Calculations on rhombohedral Be<sub>2</sub>Cd<sub>3</sub>S<sub>3</sub>Se<sub>2</sub> (space group No. 160) with r2SCAN+D4 (remark: doubtful: it includes the strain energy of another functional's geometry) yield a formation energy of -0.79 eV per atom.
Calculations on triclinic CaGe<sub>2</sub>O<sub>5</sub> with HSE06 yield a calculated energy band gap of 4.62 eV.